Simulation summary

When orthorhombic BaYbSn (space group Pnma) is calculated with PBE, the net moment is 0.00 μB per atom. We ran r2SCAN on Mn3Fe2O2F8 (space group P-421m) and found that its density is 4.27 g/cm³, its energy above competing phases is 23 meV/atom and its cohesive energy is 4.67 eV/atom. When tetragonal Ta<sub>4</sub>WReB<sub>4</sub> (space group P4/m) is calculated with PBE, the volume is 12.2 Å³ per atom. We ran r2SCAN on hexagonal Mn<sub>3</sub>BiSb (space group P-6m2) and found that its net moment is 0.00 μB per atom. We ran PBEsol on hexagonal ordered PdIn<sub>0.5</sub>Ga<sub>0.5</sub> (space group P6<sub>3</sub>/mmc) and found that its volume is 16.8 Å³ per atom. When TaNi8 (space group I4/mmm) is calculated with PBE, the density is 10.41 g/cm³, the energy above competing phases is -4 meV/atom, the cohesive energy is 5.30 eV/atom and the states at Fermi level is 1.28 per eV per atom. We ran r2SCAN on orthorhombic calcium metastannate (CaSnO<sub>3</sub>) (space group Pnma) and found that its net moment is 0.00 μB per atom. When monoclinic Ti<sub>7</sub>F<sub>27</sub> (space group C2) is calculated with r²SCANh, the energy of formation is -3.66 eV per atom. We ran HSE06 on hexagonal Na<sub>3</sub>VCl<sub>6</sub> (space group P6<sub>3</sub>/mcm) and found that its calculated least direct gap is 3.16 eV. When tetragonal Hf<sub>3</sub>Ta<sub>2</sub>Ir<sub>3</sub> (space group P4mm) is calculated with r2SCAN, the energy of formation is -0.69 eV per atom. We ran r²SCAN+rVV10 on rhombohedral Sr<sub>2</sub>PI (space group R-3m) and found that its energy of formation is -1.68 eV per atom. When orthorhombic boric oxide (B<sub>2</sub>O<sub>3</sub>) (space group Aea2) (no spin) is calculated with r2SCAN, the density is 3.15 g/cm³ and the cohesive energy is 6.70 eV/atom. As measured, B2O3 (amorphous, vitreous) has a density of 1.8766 g/cm³ (273 K). As measured, B2O3 (phase not stated) has a cohesive energy of 6.18 eV per atom. When wolframite-type indium orthotantalate is calculated with r²SCANh, the calculated band gap is 5.18 eV. When monoclinic PoSe<sub>2</sub> (space group C2/m) is calculated with r²SCAN+D4, the exfoliation energy is 17.5 meV/Å². When antifluorite dimagnesium silicide is calculated with PBE, the bulk modulus is 54 GPa. Experiment gives it a bulk modulus of 57 GPa. When hexagonal Sc<sub>4</sub>CoC<sub>2</sub>O (space group P6<sub>3</sub>/mmc) (no spin) is calculated with r2SCAN, the volume is 13.3 Å³ per atom.